CCSD(T) with measured sublimation enthalpies gives the reaction Rh(MeCp)(chd)(g) + 6 N2H4(g) → Rh(s) + 12 HCN(g) + 27/2 H2(g) (chd: 1,3-cyclohexadiene) a reaction enthalpy at 298 K of 8.17 eV.
ωB97M-V with measured sublimation enthalpies gives the reaction Ir(EtCp)(chd)(g) + 3/16 chd(g) → Ir(s) + cyclo[C(CHCH3)CHCHCHCH](g) + C6H6(g) + 9/8 CH4(g) (chd: 1,3-cyclohexadiene) (remark: this method missed its lab check) a reaction enthalpy at 298 K of -0.37 eV.
ωB97M-V with measured sublimation enthalpies gives the reaction 1/2 [RuF5]2(g) + 5/2 H2(g) → Ru(s) + 5 HF(g) (remark: this method missed its lab check) a reaction enthalpy at 298 K of -4.84 eV.
ωB97M(2) with measured sublimation enthalpies predicts that the reaction MoO2I2(g) + 3/8 (CH3)2NNH2(g) → Mo(s) + 3/4 CO2(g) + 3/8 N2(g) + 1/2 H2O(g) + 2 HI(g) (remark: the same calculation in ωB97M-V missed its lab check) has a reaction enthalpy at 298 K of 0.40 eV.
ωB97M(2) with measured sublimation enthalpies and rev-vdW-DF2's formation energy of the solid gives the reaction 5 Ni(acac)2(g) + 13 Al(C2H5)3(g) → Ni5Al3(s) + 10 Al(C2H5)2(acac)(g) + 19 C2H4(g) + 19/2 H2(g) (acac: acetylacetonate) (remark: the same calculation in ωB97M-V missed its lab check) a reaction enthalpy at 298 K of -9.99 eV.
CCSD(T) with measured sublimation enthalpies and rev-vdW-DF2's formation energy of the solid predicts that the reaction Ni(acac)2(g) + 4 SiH2I2(g) → NiSi2(s) + 2 CH3C(O)CHCCH2(g) + 2 SiI2(g) + H2(g) + 2 H2O(g) + 4 HI(g) (acac: acetylacetonate) has a reaction enthalpy at 298 K of 7.07 eV.
CCSD(T) with measured sublimation enthalpies and rev-vdW-DF2's formation energy of the solid gives the reaction TiCpCl3(g) + 4 SiH2I2(g) → TiSi2(s) + CpH(g) + 3/2 SiCl2(g) + 1/2 SiI2(g) + 7 HI(g) a reaction enthalpy at 298 K of 7.52 eV.
ωB97M-V with measured sublimation enthalpies and rev-vdW-DF2's formation energy of the solid predicts that the reaction Ti(N(CH3)2)2Cl2(g) + 11/3 Al(CH3)3(g) + 9/2 H2(g) → Al3Ti(s) + 2/3 AlCl3(g) + 2 CH3NCH2(g) + 11 CH4(g) (remark: this method missed its lab check) has a reaction enthalpy at 298 K of -4.74 eV.
CCSD(T) with measured sublimation enthalpies and rev-vdW-DF2's formation energy of the solid gives the reaction 3 IrF6(g) + 19/6 Si3H8(g) → Ir3Si5(s) + 9/2 SiF4(g) + 38/3 H2(g) a reaction enthalpy at 298 K of -55.44 eV.
ωB97M-V with measured sublimation enthalpies and rev-vdW-DF2's formation energy of the solid gives the overall reaction MoBr4(g) + 2 Si2H6(g) = MoSi2(s) + 2 SiBr2(g) + 6 H2(g) (remark: this method missed its lab check) a reaction enthalpy at 298 K of -2.60 eV.